Computed values

Formula & Symmetry & Method & Resistivity at 300 K [μΩ cm] \\
\hline
Au4 Mg2 Y1 Zr1 & P4/mmm & PBEsol + SOC & 38.0 \\